Calculated properties

Pt3K4S5 (P63/mcm) by r2SCAN => cell volume per atom 25 Å3/atom
ZnCu6Pd (Fm-3m) by r2SCAN => net magnetization 0.0 μB/atom
PN3H6F2 (R32) by HSE06 => calculated E_g (direct) 6.70 eV
Al2Si2O7 (P21/c), temperature: 300 by Boltzmann equation in r2SCAN => average κ_L at 300 K (BTE, r2SCAN) 18.98 W m⁻¹ K⁻¹, r2SCAN phonon thermal conductivity κ_ph in the direction of poorest heat conduction at 300 K 16.8 W m⁻¹ K⁻¹, max-to-min anisotropy ratio of the phonon thermal conductivity at 300 K from r²SCAN BTE calculations 1.27, mean relative phonon linewidth at 300 K (BTE, r2SCAN) 0.97 %, wave-like tunneling fraction of the lattice thermal conductivity at 300 K from the Boltzmann transport equation with r2SCAN 2.72 %
LiCrN2 (I-42d) by SCAN => formation enthalpy -0.6 eV per atom
TiSrTl2S4 (P21212) by HSE06 => calculated E_g (direct) 2.84 eV, bandgap calculated with spin–orbit coupling (SOC) 2.48 eV
B2O3 (Aea2) by DD-RSH-CAM => calculated bandgap difference (lowest direct − fundamental, DD-RSH-CAM) 0.00 eV
alpha-AlF3 (R-3c) by a fit to the RPA's screening (on r2SCAN's bands) => screening wave vector 1.52 Å⁻¹
ZnCu2Li6Ge3(100) slab (Imm2) by r2SCAN+rVV10 => γ_surf 1.1 J m⁻²
NiScC2 (Amm2) by PBEsol => cell volume per atom 10 Å3/atom
CsInSeO3Br2 (P-1), temperature: 300 by Boltzmann equation in the hybrid HSE06 => avg. phonon linewidth/frequency (300 K, BTE, HSE06) 8.96 %
Cu3AgNa2O6 (C2/m) by r2SCAN+U => cell volume per atom 11 Å3/atom
Ti3MnMg2O8 (R3m) by r2SCAN => maximum atomic magnetic moment μ_max 3.90 Bohr magnetons, μ_0M 0.23 T, abs(P(E_F)) 100 %, energetic preference for ferromagnetism over the lowest-lying alternative ordering -18 meV per magnetic atom
MoVSc2C4(0001) slab (P63/mmc) by PBEsol => γ_surf 2.6 J m⁻²
PbZn2N(0001) slab (P63/mmc) by r2SCAN => γ_surf 0.5 J m⁻²
FeSbO4 (Cmmm) by r2SCAN+U => E(lowest collinear) − E(spin spiral) 0.2 meV per magnetic atom
ordered Sn0.4Ge0.6Te (R3m), temperature: 600, bands: hse06, carriers: electrons, doping: 19 by strained cells' levels (r2SCAN, without spin-orbit coupling) => electron deformation potential 2.8 eV
orthorhombic SnZnN2 (Pna21), temperature: 300 by r2SCAN+rVV10 => lattice thermal conductivity along the c axis at 300 K (BTE, r2SCAN) 49.39 W m⁻¹ K⁻¹, increase in lattice thermal conductivity on isotopic purification at 300 K (dispersion-corrected r2SCAN) 17.9 %
Ni3Hf7 (P63mc) by r2SCAN => net magnetization 0.0 μB/atom
VHfN3 (C2/c) by r2SCAN => density 7.67 g/cm3, cohesive energy 6.40 eV per atom
Nb6V3O11 (C2/m) by r2SCAN+U => net magnetization 0.0 μB/atom
ZnHg2LaBa2 (P4/mmm), spin-orbit: if heavy by Eliashberg theory (on r2SCAN's linear response, with PBEsol's spin-orbit correction) => isotropic Eliashberg T_c (r2SCAN, SOC-corrected where applicable) 0.4 K, superconducting transition temperature from anisotropic Eliashberg theory in r2SCAN, including any correction for spin-orbit coupling 0.4 K, EPC constant λ (r2SCAN, SOC-corrected where applicable) 0.49, r2SCAN logarithmically averaged phonon energy ħω_log, with the spin-orbit coupling correction if any 6.6 meV, electronic heat capacity coefficient calculated with r2SCAN, after any correction for spin-orbit interaction 12.67 mJ/(mol K²), London magnetic penetration depth of the defect-free crystal (r2SCAN plus any SOC correction) 61 nm
ScHgCsTeSe2 (Cmcm) by HSEsol (remark: without LO-TO splitting) => highest-frequency Γ mode without LO–TO splitting 246 cm⁻¹
DyTbTe2 (R-3m) by r2SCAN => formation enthalpy -1.5 eV per atom